r²SCAN+rVV10 gives a free-standing (001) film of 10 cation layers cut from brookite (Pbca) TiO2 (indexed on a 9.2 × 5.4 × 5.1 Å cell, bare) (remark: not checked against measurements; these methods wrongly put other TiO2 phases below rutile) an energy relative to bulk rutile (P42/mnm) of 202.7 meV per cation and a relative energy of the corresponding bulk phase (bulk rutile, P42/mnm, taken as zero) of -15.8 meV per cation.